DFT results

* N interstitial solute at the Sigma 5 (310) symmetric tilt grain boundary with tilt axis [001] in CsCl-type RhAl, one solute atom per 0.84 nm²: r2SCAN (remark: not checked against measurements) segregation energy from an interstitial site in bulk RhAl (negative if bound) (most stable site) -2.75 eV